DFT results

Within DFT-PBEsol, BaPdH$_6$ in R-3m, rhombohedral is found to have an enthalpy of formation of -0.35 eV/atom.
Within DFT-r2SCAN, MoP$_2$ in C2/m, monoclinic (at 9 GPa) is found to have a volume per atom of 14.0 Å³/atom.
Within DFT-r2SCAN, Ti$_3$NbN$_4$ in Pmm2, orthorhombic is found to have an electronic density of states near the Fermi level (within about 0.2 eV) of 0.314 states/eV per atom, a spin polarization near the Fermi level of 5.89 % and a maximum local spin moment of 0.566 μB.
InCu$_3$S$_2$ in C2/m, monoclinic was studied in r2SCAN0, where its calculated smallest direct gap equals 2.311 eV.
Within DFT-HSE06, Y$_3$Ir$_2$Zn in P4/mmm, tetragonal (on the lattice of Y3Ir2Au) (remark: doubtful) is found to have an electronic density of states near the Fermi level (within about 0.2 eV) of 0.223 states/eV per atom.
Within mBEEF, Pb4GeSn3 in P-43m is found to have a volume per atom of 36.4 Å³/atom.
orthorhombic SnS in Pnma, orthorhombic (-1.5% biaxial strain in the (001) plane) was studied in HISS, where its lowest optical phonon frequency at Γ (imaginary shown as negative) equals 43.80 cm-1.
Within r2SCAN+rVV10, PtAgC$_4$N$_4$ in Cmcm, orthorhombic is found to have a calculated electronic band gap of 0.00 eV.
Ge$_3$C in R-3m, rhombohedral was studied in PET-OMat-S (machine-learned potential), where its lowest optical phonon frequency at Γ (imaginary shown as negative) equals 48.18 cm-1.
NaMg2InSe4 in I-42m was studied in DFT-PBEsol, where its conduction-band effective mass equals 0.20 m0.
WMoSiGe3 in Cm (-1% uniaxial strain along [100]) was studied in DFT-r2SCAN (remark: without LO-TO splitting), where its highest Γ-point phonon frequency equals 359 cm-1.
InN in F-43m (+2.4% uniaxial strain along [111]) was studied in MS0, where its strain energy equals 4.722 meV atom⁻¹ and its uniaxial stress (+ tensile, − compressive) equals 4.612 GPa.
GeSnS$_3$Te in P3m1, trigonal was studied in r2SCAN+rVV10, where its electronic density of states near the Fermi level (within about 0.2 eV) equals 0.267 states/eV per atom.
TiCu$_2$ in P6/mmm, hexagonal was studied in optB88-vdW, where its volume per atom equals 13.3 Å³/atom.
Within DFT-PBEsol, LaSeO$_3$Cl in P2$_1$/m, monoclinic (remark: without LO-TO splitting) is found to have a highest Γ-point phonon frequency of 833 cm-1.
Within r2SCAN+rVV10, RuCu$_3$ in Pm-3m, cubic is found to have a volume per atom of 12.1 Å³/atom.
Within DFT-r2SCAN, V$_3$Mo$_3$Si$_2$ in R32, rhombohedral is found to have an enthalpy of formation of -0.52 eV/atom.
AuInAg$_2$ in P4mm, tetragonal was studied in HISS+SOC (remark: doubtful), where its average Fermi velocity equals 12.64 10⁵ m/s.
Within DFT-PBEsol, Na6OTe2 in P-3m1 is found to have a static k value of 12.5.
Within PET-OMAD-S (machine-learned potential), Pt2SeS in Fmmm (-1.5% uniaxial strain along [100]) is found to have a lowest optical phonon frequency at Γ (imaginary shown as negative) of 52.30 cm-1.
Within PBEsol+D3, CsRbSr$_2$Bi$_2$ in P4mm, tetragonal is found to have an enthalpy of formation of -0.83 eV/atom.
InGaB2N4 in I-42m (-0.8% uniaxial strain along [001]) was studied in PET-OMat-S (machine-learned potential), where its strain energy equals 0.679 meV atom⁻¹ and its uniaxial stress (+ tensile, − compressive) equals -2.736 GPa.
Within DFT-HSE06, NaAu$_2$Cl$_3$ in I4/mmm, tetragonal (remark: doubtful: it relaxed to a cell whose proportions differ from the given one's by over 8%) is found to have a volume per atom of 29.4 Å³/atom.
Within MACE-MPA-0 (machine-learned potential), BaAu$_2$AgZn$_2$ in P-3m1, trigonal is found to have an enthalpy of formation of -0.40 eV/atom.